Calculated properties

[r²SCAN+rVV10] fluorinated monoclinic HfO2(001), with 7.6 bridging F per nm², surface O atom (bonded to 2 Hf, and to Si of the adsorbate; level with the adsorbate-free surface's top heavy atom) beside reacted SiCl4 (split into Cl3Si (on Hf and O) and Cl (on Hf)), coverage 0.95 per nm² (remark: one of several forms of this termination; the surface is metastable, as it has a lower form; other products may be lower): bond length O-Hf = 2.18 Å, bond length O-Si (to the adsorbate) = 1.64 Å